Relaxed structures from a DFT study of the hcp Ti(0001) / Al-terminated θ-CuAl2(110) junction

They can include metastable forms and reference structures, such as a clean host or a free molecule. Learned potentials proposed many of the starting structures, and made any amorphous part.

The stack (Al10Cu6Ti14, net moment 2.7 μB), relaxed in r2SCAN under constraints:
30
Lattice="4.98 0 0 -2.5276 4.2907 0 0 0 34" pbc="T T F"
Ti 3.324 0.008 6.5
Ti 0.822 1.438 6.5
Ti -1.681 2.868 6.5
Ti 2.473 1.422 8.861
Ti -0.029 2.853 8.861
Ti 2.448 4.283 8.861
Ti 3.326 0.019 11.184
Ti -1.674 2.877 11.192
Ti 0.83 1.455 11.458
Ti 2.731 1.415 13.618
Ti -0.139 3.091 13.609
Ti 2.311 4.09 13.605
Ti 0.834 1.43 15.589
Al 3.262 2.902 15.872
Ti 3.343 0.041 16.275
Al -0.328 2.12 17.905
Cu 0.894 0.022 18.034
Cu 2.092 2.148 18.032
Al 3.366 0.009 19.293
Al -1.702 2.906 20.007
Al 1.03 1.346 20.583
Cu 3.656 1.234 21.7
Cu -0.069 3.431 21.701
Al 2.38 3.419 22.448
Al 2.344 0.594 23.806
Al -0.035 1.954 23.806
Al 2.38 3.419 25.165
Cu 3.644 1.274 25.884
Cu -0.11 3.419 25.884
Al 1.154 1.274 26.604

One of the parted halves (Al10Cu6), relaxed in r2SCAN with the first 7 atoms held:
16
Lattice="4.98 0 0 -2.5276 4.2907 0 0 0 34" pbc="T T F"
Al 2.38 3.419 22.448
Al 2.344 0.594 23.806
Al -0.035 1.954 23.806
Al 2.38 3.419 25.165
Cu 3.644 1.274 25.884
Cu -0.11 3.419 25.884
Al 1.154 1.274 26.604
Al -0.498 2.223 17.183
Al 2.046 3.602 17.206
Al 2.053 0.763 18.368
Cu 4.527 0.767 19.314
Cu 0.775 2.922 19.322
Al -1.718 2.918 19.775
Al 1.185 1.255 21.211
Cu 3.654 1.264 21.717
Cu -0.098 3.415 21.72

One of the parted halves (Al10Cu6), relaxed in r2SCAN with the first 7 atoms held:
16
Lattice="4.98 0 0 -2.5276 4.2907 0 0 0 34" pbc="T T F"
Al 2.38 3.419 22.448
Al 2.344 0.594 23.806
Al -0.035 1.954 23.806
Al 2.38 3.419 25.165
Cu 3.644 1.274 25.884
Cu -0.11 3.419 25.884
Al 1.154 1.274 26.604
Al 2.376 3.421 17.233
Cu 3.641 1.276 17.644
Cu -0.113 3.422 17.644
Al 1.151 1.276 18.263
Al -1.392 2.729 19.719
Al 1.169 4.112 19.718
Al 1.153 1.274 21.027
Cu 3.644 1.274 21.76
Cu -0.11 3.42 21.76
